Q: What does DFT-HSE06 give for monoclinic CoCu$_{11}$Sr$_3$RbO$_{16}$ (Cm, #8)?
A: The magnetization M is 0.22 μ_B/atom.